At the SevenNet-l3i5 (machine-learned potential) level, Cs2RuF6 (P-3m1, No. 164) shows a formation energy per atom of -2.40 eV/atom.

At the r²SCAN level, La6Sn3O2 (I4/mmm) (+2.4% biaxial strain in the (001) plane, other dimensions held) shows a mean density of states in a window of roughly ±0.4 eV centred on EF of 0.509 states/eV per atom, a strain energy per atom of 14.02 meV per atom and an average in-plane stress (tensile positive) of 3.090 GPa.

At the PBEsol level, B6As (boron subarsenide) (R-3m, No. 166) ([0001]–[11-20] shear strain: +1.5%) shows a lowest q = 0 optical phonon frequency ν_opt (minus sign if imaginary) of 222.9 cm⁻¹, an average high-frequency dielectric constant of 7.755 and a zero-frequency electronic refractive index (directional average) of 2.785.

At the PBEsol level, Li2MnCl4 (I-4, No. 82) (FM configuration) shows a magnetic moment of 0.71 μB per atom.

According to r²SCAN, MoNi5Si6 (P4mm) has a lowest q = 0 optical phonon frequency ν_opt (minus sign if imaginary) of 94.80 cm⁻¹.

At the r2SCAN+rVV10 level, Sc2MgGeO5 (P3m1) shows a calculated smallest direct gap of 2.792 eV.

According to rev-vdW-DF2, W4Se3Te5 (Cm, No. 8) (remark: doubtful) has a directionally averaged hole effective mass (harmonic mean) of 1.411 mₑ.

At the LDA level, Zn2OCl2 (Fddd, No. 70) (+1.5% uniaxial deformation along [001], cell otherwise fixed) shows a directionally averaged hole effective mass (harmonic mean) of 1.512 mₑ.